Calculated properties

## the aqueous conversion of [Ga(C2H4NO2)(H2O)4]²⁺ (octahedral, singlet, ligand bound by 1 O on N and 1 carbonyl O, protonated at amide N) to [Ga(C2H5NO2)(OH)(H2O)4]²⁺ (octahedral, singlet, ligand bound by 1 carbonyl O, protonated at O on N and amide N), balanced by liquid water; ligand, in any protonation state: acetohydroxamate
ωB97M-V/SMD//B3LYP-D4 with no outer waters results
remark: not checked against measurements
ΔG⦵ at 25 °C: 30.9 kJ/mol

## the aqueous conversion of [Ce(C3H3O4)(OH)(H2O)6]²⁺ (square antiprismatic, singlet, ligand bound by 1 carboxyl O, protonated at carboxyl O) to [Ce(C3H3O4)(OH)(H2O)5]²⁺ (pentagonal bipyramidal, singlet, ligand bound by 1 carboxyl O, protonated at carboxyl O), balanced by liquid water; ligand, in any protonation state: malonate
PBE0-D3(BJ)/SMD//B3LYP-D4 with no outer waters results
remark: not checked against measurements
ΔG⦵ at 25 °C: 8.0 kJ/mol

## aqueous conversion of [Ti(C6H7O7)(OH)(H2O)3]²⁺ (distorted octahedral, singlet, ligand bound by 1 alcohol O and 1 carboxyl O, protonated at carboxyl O ×3) to [Ti(C6H8O7)(OH)2(H2O)3]²⁺ (octahedral, singlet, ligand bound by 1 carboxyl O, protonated at alcohol O and carboxyl O ×3), balanced by liquid water; ligand, in any protonation state: citrate
LC-ωPBE-D3(BJ)/SMD//B3LYP-D4 with no outer waters results
remark: not checked against measurements
ΔG⦵ at 25 °C: 38.4 kJ/mol

## the aqueous conversion of [Sc(C2H5O7P2)(OH)(H2O)3]⁻ (distorted octahedral, singlet, ligand bound by 2 phosphoryl O, protonated at alcohol O and phosphoryl O) to [Sc(C2H4O7P2)(H2O)4]⁻ (octahedral, singlet, ligand bound by 2 phosphoryl O, protonated at alcohol O), balanced by liquid water; ligand, in any protonation state: 1-hydroxyethane-1,1-diphosphonate
r²SCAN-D4/SMD//B3LYP-D4 with no outer waters results
remark: not checked against measurements
ΔG⦵ at 25 °C: 11.7 kJ/mol

## aqueous conversion of [YF2(OH)(H2O)5] (square antiprismatic, singlet) to [YF2(OH)(H2O)3] (octahedral, singlet), balanced by liquid water
ωB97M-V/SMD//B3LYP-D4 with 12 explicit outer waters and a learned potential's vibrations results
remark: not checked against measurements; unsure by about 10 kJ/mol
ΔG⦵ at 25 °C: 2.0 kJ/mol

## aqueous conversion of [Fe(C2H8N2)(OH)(H2O)3]²⁺ (octahedral, sextet, ligand bound by 2 amine N) to [Fe(C2H8N2)(OH)(H2O)2]²⁺ (trigonal bipyramidal, sextet, ligand bound by 2 amine N), balanced by liquid water; ligand, in any protonation state: ethylenediamine
LC-ωPBE-D3(BJ)/SMD//B3LYP-D4 with no outer waters results
remark: not checked against measurements
ΔG⦵ at 25 °C: 14.6 kJ/mol

## aqueous conversion of [LaCl2(H2O)7]⁺ (capped square antiprismatic, singlet) to [LaCl2(H2O)6]⁺ (dodecahedral, singlet), balanced by liquid water
PBE0-D3(BJ)/SMD//B3LYP-D4 with no outer waters results
remark: not checked against measurements
ΔG⦵ at 25 °C: -2.7 kJ/mol

## the aqueous conversion of [Ca(SO4)(H2O)5] (distorted pentagonal bipyramidal, singlet, ligand bound by 2 sulfuryl O) to [Ca(SO4)(H2O)7] (square antiprismatic, singlet, ligand bound by 1 sulfuryl O), balanced by liquid water; ligand, in any protonation state: sulfate
r²SCAN-D4/SMD//B3LYP-D4 with no outer waters results
remark: not checked against measurements
ΔG⦵ at 25 °C: 7.9 kJ/mol

## the aqueous conversion of [Cd(C4H4O6)(H2O)5] (capped trigonal prismatic, singlet, ligand bound by 1 alcohol OH and 1 carboxyl O, protonated at alcohol O and coordinated alcohol O) to [Cd(C4H4O6)(H2O)3] (octahedral, singlet, ligand bound by 1 alcohol OH and 2 carboxyl O, protonated at alcohol O and coordinated alcohol O), balanced by liquid water; ligand, in any protonation state: L-tartrate
ωB97M-V/SMD//B3LYP-D4 with 12 explicit outer waters and a learned potential's vibrations results
remark: not checked against measurements; unsure by about 10 kJ/mol
ΔG⦵ at 25 °C: 8.0 kJ/mol

## aqueous conversion of [In(NH2OH)(OH)(H2O)4]²⁺ (octahedral, singlet, ligand bound by 1 O on N, protonated at amine N) to [In(NH2OH)(OH)(H2O)4]²⁺ (octahedral, singlet, ligand bound by 1 amine N, protonated at O on N), ligand, in any protonation state: hydroxylamine
LC-ωPBE-D3(BJ)/SMD//B3LYP-D4 with no outer waters results
remark: not checked against measurements
ΔG⦵ at 25 °C: 9.8 kJ/mol

## aqueous conversion of [SbCl(OH)2] (trigonal pyramidal, singlet) to [SbCl(OH)2(H2O)] (seesaw, singlet), balanced by liquid water
r²SCAN-D4/SMD//B3LYP-D4 with no outer waters results
remark: not checked against measurements
ΔG⦵ at 25 °C: 0.9 kJ/mol

## aqueous conversion of [WO(C6H4O2)(OH)2(H2O)] (distorted octahedral, singlet, ligand bound by 2 phenolic O) to [WO(C6H4O2)(OH)2] (square pyramidal, singlet, ligand bound by 2 phenolic O), balanced by liquid water; ligand, in any protonation state: catecholate
LC-ωPBE-D3(BJ)/SMD//B3LYP-D4 with no outer waters results
remark: not checked against measurements
ΔG⦵ at 25 °C: 12.2 kJ/mol